| Crystal | Symmetry | System | Theory | Remark | Result |
|---|---|---|---|---|---|
| nickel monosilicide | Pnma, orthorhombic | Mg impurity, rich limits set by the pure elements or spontaneous vacancies, ignoring other compounds | optB86b-vdW on r²SCAN geometries | the same calculation in r2SCAN missed its lab check; this route is in doubt | equilibrium activation energy of diffusion by Si vacancies, from its most stable site (Ni-rich) 2.20 eV; equilibrium activation energy of diffusion by Si vacancies, from its most stable site (Si-rich) 3.18 eV |
| tantalum disilicide | P6₂22, hexagonal | Co impurity, rich limits set by the pure elements or spontaneous vacancies, ignoring other compounds | r2SCAN meta-GGA | this method missed its lab check | equilibrium activation energy of diffusion by Si vacancies, from its most stable site (Ta-rich) 2.07 eV; equilibrium activation energy of diffusion by Si vacancies, from its most stable site (Si-rich) 2.80 eV |
| cobalt disilicide | Fm3̄m, cubic | Al impurity, rich limits set by the pure elements or spontaneous vacancies, ignoring other compounds | r2SCAN meta-GGA | this method missed its lab check; this route is in doubt | equilibrium activation energy of diffusion by Si vacancies, from its most stable site (Co-rich) 3.40 eV; equilibrium activation energy of diffusion by Si vacancies, from its most stable site (Si-rich) 4.02 eV |
| titanium disilicide | Fddd, orthorhombic | La impurity, rich limits set by the pure elements or spontaneous vacancies, ignoring other compounds | r2SCAN meta-GGA | this method missed its lab check; may not be converged with the cell's size; this route is in doubt | equilibrium activation energy of diffusion by Si vacancies, from its most stable site (Ti-rich) 1.88 eV; equilibrium activation energy of diffusion by Si vacancies, from its most stable site (Si-rich) 2.83 eV |
| moly disilicide | I4/mmm, tetragonal | Zn impurity, rich limits set by the pure elements or spontaneous vacancies, ignoring other compounds | optB86b-vdW on r²SCAN geometries | the same calculation in r2SCAN missed its lab check; may not be converged with the cell's size; this route is in doubt | equilibrium activation energy of diffusion by Si vacancies, from its most stable site (Mo-rich) 2.42 eV; equilibrium activation energy of diffusion by Si vacancies, from its most stable site (Si-rich) 3.10 eV |